Calculated properties

hexagonal Ca2Cu3Ge (P63/mmc) / PET-MAD-S 1.6 (machine-learned potential) / elastic modulus C44: 34.14 GPa / Poisson's ratio (Hill): 0.268 / speed of sound (longitudinal, polycrystalline): 4.694 km/s / polycrystalline transverse sound velocity: 2.641 km/s / Debye temperature (elastic): 337.4 K
tetragonal MgScIr4Ga2 (P4/mmm) / MACE-MPA-0 (machine-learned potential) / elastic modulus C44: 106.4 GPa / Poisson's ratio (Hill): 0.322